Computed values

formula & case & theory & remark & result \\
\hline
Si-I & interstitial Ni ($\mathrm{Ni_{i}}$), electrically neutral, 1x10^20 defects/cc & PBEsol (partly with r2SCAN force constants) + T-matrix and Boltzmann transport & the same calculation in r2SCAN missed its lab check; rough, as an atom is too loosely held to be harmonic & lattice thermal conductivity at 300 K with defect scattering from force-constant changes only (defect mass neglected) 94.7 W/m-K \\
defect complex of an oxygen vacancy and an added chlorine atom near the a-SiO$_2$/a-InGaZnO$_4$ heterointerface (model 2) & 6.6 Å from interface 1 on the amorphous InGaZnO$_4$ side & DFT-HSE06 & one site in one model; a nearby site is lower; a lower state of another sort isn't counted; a lower structure may be missing; not checked against measurements & E$_{reaction}$ (passivation, Cl$_2$ reservoir) at E$_F$ = E$_{midgap}$ of amorphous InGaZnO$_4$, negative for exothermic -1.68 eV; E$_{reaction}$ (passivation by HCl, −1/2 H$_2$) at E$_F$ = E$_{midgap}$ of a-InGaZnO$_4$, negative for exothermic -0.70 eV \\
zinc blende AlN co-doped with 16.7% Zn and 8.33% V on the cation sites & no applied stress, one SQS realization with cell contents Al$_{36}$Zn$_8$V$_4$N$_{48}$ & r2SCAN+rVV10 & - & effective coordination of Al atoms 3.9; mean Al bond length 1.886 angstrom; effective coordination of V atoms 3.9; mean V bond length 1.819 angstrom; effective coordination of Zn atoms 3.7; mean Zn bond length 2.005 angstrom \\
diamond-cubic Ge & divacancy ($\mathrm{v_{Ge}}$–$\mathrm{v_{Ge}}$), at the measured lattice, charge -1, spin 1/2, about Cs symmetry, nucleus: Ge with 3 Ge at 2.47 to 2.54 Å, 4.49 Å from the atom with the most spin, mean of 2 alike & DFT-HSE06 & this charge is never the stable one; may be spin-contaminated & N↑ − N↓ in the atom's Voronoi cell 0.022 electrons; local s-channel spin population (PAW-sphere projection) 0.006 electrons; l = 1 component of the spin population in the atom's PAW sphere 0.009 electrons; N$_d$↑ − N$_d$↓ in the atom's PAW sphere -0.001 electrons \\
beta-Si$_3$N$_4$ & pair made of Si on the N site and a missing N atom ($\mathrm{Si_{N}}$–$\mathrm{v_{N}}$), charge -3, spin 1/2, on the N site with 3 Si at a mean 1.74 Å and the N site with 3 Si at a mean 1.74 Å, about C1 symmetry, nucleus: Si with 2 N at 1.79 to 1.83 Å and 2 Si at 2.18 to 2.34 Å, 2.34 Å from the atom with the most spin & PBEsol on HSE06 geometries & the isotropic part lacks core polarization & isotropic part of the ²⁹Si hyperfine tensor -80.4 MHz; b(²⁹Si) (A∥ = a + 2b) -11.2 MHz \\
a free-standing (101) film of 6 cation layers cut from polar orthorhombic (Pca21) ZrO2 & polar axis c, with 3 H2O taken up on each face and 1 × (H⁺ taken off on the positive face and H⁺ added on the negative face) per 37 Å² cell & one-shot HSE06 on r2SCAN+rVV10 orbitals and geometries & not checked against measurements & surface formation energy (mean of both faces, relative to the crystal and free H2O at 0 K) -0.03 J/m^2; ΔE vs. bulk m-phase (P21/c) and free H$_2$O at 0 K 51.7 meV per cation; E$_{rel}$ of the parent crystal (reference: bulk monoclinic P21/c) 62.4 meV per cation; cumulative H$_2$O adsorption energy per cell on the initially bare film (negative if energetically favoured) -7.956 eV \\
amorphous In$_3$GaZn$_2$O$_8$ capped with amorphous HfO$_2$ & Ga atom (bonded to 4 O at 1.84 to 1.88 Å; 6.5 Å into the amorphous In3GaZn2O8 from the interface) in a stack & DFT-HSE06 & one small model of the interface & ground-state intrinsic atomic orbital (IAO) charge on the gallium atom 1.07 e \\
Si dangling bond (backed by three Si) with added SH near the interface of HfO2 on Si(001) & at a depth of 0.6 Å in Si, measured from interface 1 between its upper (001) face and HfO$_2$ & DFT-HSE06 & one site in one model; a nearby site is lower; a lower state of another sort isn't counted; the site was built around H, so may be tight; a lower structure may be missing; not checked against measurements & binding energy (positive if bound) relative to a free SH radical (Fermi level at the VBM of Si) 2.08 eV \\